Calculated properties

[BLYP] Li2SnF6 (space group P42/mnm), neutral V(F) center (site 1 of 2), supercell of 36 atoms: computed widest band gap in the vicinity of the Fermi level = 2.837 eV, computed energy of the lowest unoccupied state relative to the highest occupied state = 0.547 eV
[PBEsol] HfZr4Co5 (space group P4/mmm), Y(Zr) center (site 1 of 2), substituted fraction x = 1/16 (remark: doubtful): net spin magnetisation per cell = 12.23 μB, maximum spin magnetic moment on a single atom = 0.796 μB
[PBEsol+DMFT] SrVO3 (space group R-3m): max. long-lived d moment (PM state) = 0.401 μB, maximum equal-time d-shell moment = 1.575 μB, mass enhancement m*/m = 1.627
[HSE06] La8Ga2Si (space group P-1), neutral V(La) center (next to 1 Ga, 3 La and 2 Si), supercell of 33 atoms: average DOS within approximately ±0.4 eV of the Fermi level = 0.801 states/eV per atom
[MS-PBEl] TiTaWAl (space group P4mm), (110) surface, 4.6 Å film: average DOS within approximately ±0.2 eV of the Fermi level = 1.139 states/eV per atom
[r²SCAN+SOC] MgZrSb2 (space group P-3m1) (remark: doubtful: it includes the strain energy of another functional's geometry): heat of formation = -0.6 eV/atom
[r²SCAN] KRbAl2As2O (space group P-1): cell volume per atom = 23 Å3/atom
[r²SCAN] Ir2CoZn (space group R3m): average DOS within approximately ±0.2 eV of the Fermi level = 0.682 states/eV per atom, average Fermi velocity = 4.327 10⁵ m/s, spin polarization near E_F = -42.68 %, maximum spin magnetic moment on a single atom = 2.100 μB
[WC] Mg3ScZr2 (space group C2/m), neutral V(Mg) center (next to 6 Mg, 4 Sc and 2 Zr), supercell of 36 atoms: average DOS within approximately ±0.4 eV of the Fermi level = 0.976 states/eV per atom
[r²SCAN] V2W5, slab model of the (001) surface, ≈14-Å-thick layer, film plane {310} in the underlying cubic frame, outermost W exchanged for Cr (remark: doubtful): computed energy band gap = 0.0 eV
[PBEsol] (1 0 0) Ba4Sr4Ca5 surface (space group I4/m), slab thickness = 22.2 Å: surface energy = 0.4 J/m2
[PET-OMat-S (machine-learned potential)] Hf2Sn2Ge4SO15 (space group Cm), pair in the close arrangement (remark: doubtful: the cells may differ in a second way, such as a distortion that only some of them made, so their differences needn't come from the stated change): E(pair) − E(isolated defects) = -0.788 eV
[HISS] Ti3CAsN (space group P-3m1), neutral V(C) center, supercell of 48 atoms: average DOS within approximately ±0.4 eV of the Fermi level = 0.300 states/eV per atom
[LDA] (0 1 0) Sr4Cu2Al3 surface (space group C2/m), slab thickness = 6.0 Å: surface energy = 1.0 J/m2
[PET-OMAD-S (machine-learned potential)] Ba2MgAu4Zn3 (space group P-4m2), neutral V(Au) center (site 3 of 3), relative to the pure elements, supercell of 30 atoms: formation energy = 1.6 eV
[PBEsol] β-Hg (space group I4/mmm), neutral Hg(i) center, relative to the pure elements, supercell of 32 atoms: formation energy = 0.4 eV